Computed values

Q: What does r2SCAN give for tetragonal Zr$_{5}$Ge$_{2}$Sb (I4/mcm)?
A: The electrons per atom (filled shells, Zr 4d) is 3.2, the band centre from the Fermi level (filled shells, Zr 4d) is -1.58 eV, the electrons per atom (filled shells, Ge 4s) is 1.3, the band centre from the Fermi level (filled shells, Ge 4s) is -8.86 eV, the electrons per atom (filled shells, Ge 4p) is 3.0 and the band centre from the Fermi level (filled shells, Ge 4p) is -2.82 eV.

Task: estimate the r2SCAN result for orthorhombic Sn$_{4}$Pd$_{3}$Ca$_{2}$ (Cmce).
Answer: electrons per atom (filled shells, Pd 4d) 9.4, band centre from the Fermi level (filled shells, Pd 4d) -3.35 eV, electrons per atom (filled shells, Sn 5s) 1.5, band centre from the Fermi level (filled shells, Sn 5s) -7.48 eV, electrons per atom (filled shells, Sn 5p) 3.0 and band centre from the Fermi level (filled shells, Sn 5p) -2.90 eV

Q: What does r²SCAN+U give for chalcomenite (CuSeO$_{3}$·2H$_{2}$O)?
A: The electrons per atom (filled shells, Cu 3d) is 9.2, the band centre from the valence band top (filled shells, Cu 3d) is -3.06 eV, the electrons per atom (filled shells, H 1s) is 0.4, the band centre from the valence band top (filled shells, H 1s) is -7.05 eV, the electrons per atom (filled shells, Se 4p) is 2.1 and the band centre from the valence band top (filled shells, Se 4p) is -4.61 eV.

Task: estimate the r²SCAN+rVV10 result for rhombohedral CeFrTe$_{2}$ (R-3m).
Answer: electrons per atom (filled shells, Ce 5d) 1.7, electrons per atom (filled shells, Ce 4f) 1.2, band centre from the valence band top (filled shells, Ce 4f) -0.15 eV, electrons per atom (filled shells, Te 5s) 1.7, band centre from the valence band top (filled shells, Te 5s) -10.49 eV and electrons per atom (filled shells, Te 5p) 4.8

Task: estimate the r2SCAN result for monoclinic Ta$_{3}$YN$_{6}$ (P2$_{1}$/m).
Answer: electrons per atom (filled shells, Y 4d) 1.4, band centre from the valence band top (filled shells, Y 4d) -3.00 eV, electrons per atom (filled shells, Ta 5d) 2.6, band centre from the valence band top (filled shells, Ta 5d) -4.20 eV, electrons per atom (filled shells, N 2p) 4.1 and band centre from the valence band top (filled shells, N 2p) -3.16 eV

Q: What does r²SCAN+rVV10 give for Sr2TeS (P4/mmm)?
A: The electrons per atom (filled shells, Te 5s) is 1.8, the band centre from the valence band top (filled shells, Te 5s) is -9.78 eV, the electrons per atom (filled shells, Te 5p) is 5.5, the band centre from the valence band top (filled shells, Te 5p) is -1.37 eV, the electrons per atom (filled shells, S 3p) is 5.5 and the band centre from the valence band top (filled shells, S 3p) is -1.09 eV.

Task: estimate the r2SCAN result for monoclinic Pd$_{2}$Fe$_{2}$TiHf$_{2}$As$_{4}$ (Pm).
Answer: electrons per atom (filled shells, Pd 4d) 9.2, band centre from the Fermi level (filled shells, Pd 4d) -3.82 eV, electrons per atom (filled shells, As 4s) 1.6, band centre from the Fermi level (filled shells, As 4s) -12.12 eV, electrons per atom (filled shells, As 4p) 3.8 and band centre from the Fermi level (filled shells, As 4p) -4.25 eV

Task: estimate the r²SCAN+rVV10 result for UEuTe4 (Imm2, No. 44).
Answer: electrons per atom (filled shells, Te 5s) 1.7, band centre from the Fermi level (filled shells, Te 5s) -10.73 eV, electrons per atom (filled shells, Te 5p) 4.2 and band centre from the Fermi level (filled shells, Te 5p) -2.34 eV

Q: What does r2SCAN give for tetragonal Bi$_{2}$Pd$_{9}$Nb (P4/mmm)?
A: The electrons per atom (filled shells, Nb 4d) is 3.9, the band centre from the Fermi level (filled shells, Nb 4d) is -3.52 eV, the electrons per atom (filled shells, Pd 4d) is 9.3, the band centre from the Fermi level (filled shells, Pd 4d) is -3.08 eV, the electrons per atom (filled shells, Bi 6s) is 1.7 and the band centre from the Fermi level (filled shells, Bi 6s) is -11.42 eV.

Q: What does r2SCAN give for CaFeAl11 (C2/m)?
A: The electrons per atom (filled shells, Fe 3d) is 7.0, the band centre from the Fermi level (filled shells, Fe 3d) is -2.24 eV, the electrons per atom (filled shells, Al 3p) is 2.2 and the band centre from the Fermi level (filled shells, Al 3p) is -4.22 eV.

Q: What does r2SCAN give for TiRu3Ga2 (P4/mmm)?
A: The electrons per atom (filled shells, Ti 3d) is 2.7, the band centre from the Fermi level (filled shells, Ti 3d) is -2.36 eV, the electrons per atom (filled shells, Ru 4d) is 7.4, the band centre from the Fermi level (filled shells, Ru 4d) is -2.20 eV, the electrons per atom (filled shells, Ga 4s) is 1.0 and the band centre from the Fermi level (filled shells, Ga 4s) is -7.35 eV.

Q: What does r2SCAN give for orthorhombic Zn$_{2}$Cu$_{2}$Ni (Cmmm)?
A: The electrons per atom (filled shells, Ni 3d) is 9.1, the band centre from the Fermi level (filled shells, Ni 3d) is -1.88 eV, the electrons per atom (filled shells, Cu 3d) is 9.8, the band centre from the Fermi level (filled shells, Cu 3d) is -3.17 eV, the electrons per atom (filled shells, Zn 3d) is 10 and the band centre from the Fermi level (filled shells, Zn 3d) is -7.76 eV.

Q: What does r2SCAN give for tetragonal Cr$_{3}$Ba$_{2}$As$_{2}$O$_{2}$ (I4/mmm)?
A: The electrons per atom (filled shells, As 4p) is 4.2, the band centre from the Fermi level (filled shells, As 4p) is -2.81 eV, the electrons per atom (filled shells, O 2p) is 5.2 and the band centre from the Fermi level (filled shells, O 2p) is -3.89 eV.

Task: estimate the r2SCAN result for tetragonal Mn$_{2}$YSi$_{2}$C (P4/mmm).
Answer: electrons per atom (filled shells, Y 4d) 2.3, band centre from the Fermi level (filled shells, Y 4d) -3.30 eV, electrons per atom (filled shells, Mn 3d) 5.8, band centre from the Fermi level (filled shells, Mn 3d) -2.73 eV, electrons per atom (filled shells, Si 3p) 2.9 and band centre from the Fermi level (filled shells, Si 3p) -3.86 eV

Q: What does r2SCAN give for SrNp2S5 (P21/c)?
A: The electrons per atom (filled shells, Np 6d) is 2.3, the electrons per atom (filled shells, Np 5f) is 3.9, the band centre from the valence band top (filled shells, Np 5f) is -0.96 eV, the electrons per atom (filled shells, S 3p) is 4.6 and the band centre from the valence band top (filled shells, S 3p) is -2.31 eV.

Task: estimate the r2SCAN result for LaRhPdSb2 (P4/nmm).
Answer: electrons per atom (filled shells, La 5d) 2.1, band centre from the Fermi level (filled shells, La 5d) -2.39 eV, electrons per atom (filled shells, La 4f) 0.2, band centre from the Fermi level (filled shells, La 4f) -1.65 eV, electrons per atom (filled shells, Rh 4d) 8.5 and band centre from the Fermi level (filled shells, Rh 4d) -2.87 eV

Task: estimate the r2SCAN result for cubic In$_{2}$YCa (Fm-3m).
Answer: electrons per atom (filled shells, Y 4d) 2.1, band centre from the Fermi level (filled shells, Y 4d) -2.10 eV, electrons per atom (filled shells, In 5s) 1.3, band centre from the Fermi level (filled shells, In 5s) -5.69 eV, electrons per atom (filled shells, In 5p) 2.5 and band centre from the Fermi level (filled shells, In 5p) -1.97 eV

Q: What does r2SCAN give for monoclinic PtSc$_{2}$Ge (P2$_{1}$/m)?
A: The electrons per atom (filled shells, Sc 3d) is 1.8, the band centre from the Fermi level (filled shells, Sc 3d) is -2.33 eV, the electrons per atom (filled shells, Pt 5d) is 8.9, the band centre from the Fermi level (filled shells, Pt 5d) is -3.88 eV, the electrons per atom (filled shells, Ge 4s) is 1.5 and the band centre from the Fermi level (filled shells, Ge 4s) is -8.77 eV.

Task: estimate the r²SCAN+U result for monoclinic CeSO$_{5}$H (P2$_{1}$/c).
Answer: electrons per atom (filled shells, Ce 5d) 1.1, band centre from the valence band top (filled shells, Ce 5d) -5.69 eV, electrons per atom (filled shells, Ce 4f) 1.2, band centre from the valence band top (filled shells, Ce 4f) -0.20 eV, electrons per atom (filled shells, H 1s) 0.3 and band centre from the valence band top (filled shells, H 1s) -7.08 eV

Q: What does r²SCAN+rVV10 give for hexagonal Hg$_{2}$KO$_{2}$I (P6$_{2}$22)?
A: The electrons per atom (filled shells, K 3p) is 6.0, the band centre from the valence band top (filled shells, K 3p) is -11.74 eV, the electrons per atom (filled shells, Hg 5d) is 9.7, the band centre from the valence band top (filled shells, Hg 5d) is -5.77 eV, the electrons per atom (filled shells, O 2p) is 5.1 and the band centre from the valence band top (filled shells, O 2p) is -2.38 eV.

Q: What does r2SCAN give for hexagonal Zn$_{6}$Ag$_{9}$Sr$_{2}$ (P6/mmm)?
A: The electrons per atom (filled shells, Ag 4d) is 9.9, the band centre from the Fermi level (filled shells, Ag 4d) is -5.08 eV, the electrons per atom (filled shells, Zn 3d) is 10 and the band centre from the Fermi level (filled shells, Zn 3d) is -7.55 eV.

Q: What does r²SCAN+U give for Sr2ScUO6 (P21/c)?
A: The electrons per atom (filled shells, Sc 3d) is 1.2, the band centre from the valence band top (filled shells, Sc 3d) is -3.48 eV, the electrons per atom (filled shells, U 6d) is 1.7, the band centre from the valence band top (filled shells, U 6d) is -3.98 eV, the electrons per atom (filled shells, U 5f) is 2.6 and the band centre from the valence band top (filled shells, U 5f) is -1.64 eV.

Task: estimate the r2SCAN result for monoclinic PtY$_{4}$PS$_{2}$ (P2/m).
Answer: electrons per atom (filled shells, S 3p) 4.7 and band centre from the Fermi level (filled shells, S 3p) -4.89 eV

Q: What does r²SCAN+rVV10 give for triclinic ScKGe$_{2}$Cl$_{8}$ (P-1)?
A: The electrons per atom (filled shells, K 3p) is 6.0, the band centre from the valence band top (filled shells, K 3p) is -11.81 eV, the electrons per atom (filled shells, Sc 3d) is 1.5, the electrons per atom (filled shells, Ge 4s) is 1.9, the band centre from the valence band top (filled shells, Ge 4s) is -5.10 eV and the electrons per atom (filled shells, Ge 4p) is 1.6.